Calculated properties

| Formula | Symmetry | System | Method | Result |
|---|---|---|---|---|
| trigonal Zr₂NbMo₃N₆ | #149 | - | DFT (r2SCAN) | lattice constant a 5.098 Å; lattice constant c 5.798 Å |
| Mg4PdZn2 | - | (0001) film, about 7 Å thick (on the ordered crystal's own axes), with Cd for the outermost Mg | DFT (PBEsol) | mean distance to the nearest neighbour 2.740 Å; height between the outermost atoms 5.457 Å; distance from a replaced site to the nearest atom of the rest of the film 2.727 Å |
| trigonal ordered Mg₀.₁₂₅Cd₀.₅Hg₀.₃₇₅S | #156 | - | HLE17 | computed widest gap near the Fermi level 1.273 eV; computed gap between filled and empty levels 1.273 eV |
| tetragonal Ni₂InSnBi₂ | #132 | - | PET-OMat-S (machine-learned potential) | formation energy -0.02 eV per atom |